DFT results

Zr2O (Pnnm, no. 58) / r2SCAN / volume 15.9 Å³ per atom
Ga3PtCa2 (Cm, no. 8), (2 0 -1) facet / r2SCAN / surface energy per unit area 0.71 J m⁻²
scheelite holmium orthovanadate / r2SCAN (remark: 4f moments left out) / magnetization M 0.00 Bohr magnetons per atom
Au4Sb4P8IF47 (P1, no. 1) / HSE06+D3 / calculated Eg^dir 4.09 eV / calculated Eg^SOC 3.99 eV / ρ 3.93 g/cm³ / energy above the convex hull of competing phases 147 meV per atom
HfBa2O4 (I4/mmm, no. 139) / HSE06 / calculated band gap 4.86 eV
BeCdGe2As4 (Pc), (210) surface / r2SCAN / surface energy per unit area 0.59 J m⁻²
Nb2Ba2O7 (Cmc21, no. 36) / PBEsol / bulk modulus B0 84 GPa
Al6NiTi12Si17 (Amm2, no. 38) / PBEsol / magnetization M 0.00 Bohr magnetons per atom
MgLu2S4 thiospinel / r2SCAN / shear modulus μ 29 GPa / Young's modulus of elasticity 76 GPa
Ga4Hg2Y3Ge2 (P-3m1, no. 164) / r2SCAN / ρ 7.54 g/cm³ / energy above the convex hull of competing phases 110 meV per atom / E_coh 3.45 eV/atom / electronic density of states at the Fermi level N(EF) 0.33 per eV per atom
PbSi9O20 (I-4, no. 82), (1 0 1) facet / r2SCAN (remark: may be polar) / surface energy per unit area 1.57 J m⁻²
La2Pd2Al (Immm) / r2SCAN / bulk modulus B0 82 GPa
MnLi15O7N (Pm, no. 6) / PBE0 / calculated band gap 5.18 eV
Pb2U3O11 (Cm) / r2SCAN / E_f -2.82 eV/atom
GaHgSbTe (R3m, no. 160) / r2SCAN+rVV10 / ρ 6.88 g/cm³ / energy above the convex hull of competing phases 29 meV per atom / E_coh 2.45 eV/atom
TaCuO3 (C2/m, no. 12), (1 1 0) facet / r2SCAN+U+rVV10 / surface energy per unit area 0.97 J m⁻²
TaBiLi6O8 (P2, no. 3) / HSE06 / calculated band gap 4.15 eV
As2S3 (P63cm) / r2SCAN+rVV10 / magnetization M 0.00 Bohr magnetons per atom
Al2Os2FeSc (P-3m1, no. 164) / r2SCAN / transport spin polarisation Pt (negative for minority spin) 0.00 % / ħω_p (minimum over directions) 2.68 eV / largest plasma energy ħω_p along any direction 3.75 eV / ρλ product 21.2 10⁻¹⁶ Ω m² / product of bulk resistivity and mean free path along the most favourable axis 17.6 10⁻¹⁶ Ω m² / ρλ along the worst axis 35.4 10⁻¹⁶ Ω m²
AuCu4Th (F-43m, no. 216), (1 1 1) facet / r2SCAN / surface energy per unit area 1.57 J m⁻²
TaNbSnC (P-3m1) / r2SCAN / volume 16.9 Å³ per atom
Zr2Fe2GeSi (P-6), (10-11) surface / r2SCAN / surface energy per unit area 2.00 J m⁻²
BiNaSe2 (R-3m, no. 166) / r2SCAN+rVV10 / Eb (hydrogenic donor) 3.7 meV / donor Bohr radius 57.7 Å / effective static dielectric constant seen by a point charge 35.7
SnPdPt2 (P4/mmm, no. 123) / r2SCAN / ρ 15.79 g/cm³ / energy above the convex hull of competing phases -5 meV per atom / E_coh 5.13 eV/atom / electronic density of states at the Fermi level N(EF) 0.20 per eV per atom